DFT results

D022 Pd3Ta; LDA; unit-cell edge length a 3.844 Å; cell parameter along the c axis 7.894 Å; vs experiment: a = 3.88, c = 7.978 Å (D022)
gamma-Sn3N4, geometry optimized with r2SCAN; QSGW; calculated band gap 2.09 eV; vs experiment: band gap 1.55 eV (γ, spinel)
spodumene (AlLiSi2O6); vdW-DF3-opt2; calculated band gap 5.52 eV
PbBrF [P4/nmm, tetragonal]; RPBE (remark: it relaxed far from the starting structure); E_form -1.62 eV per atom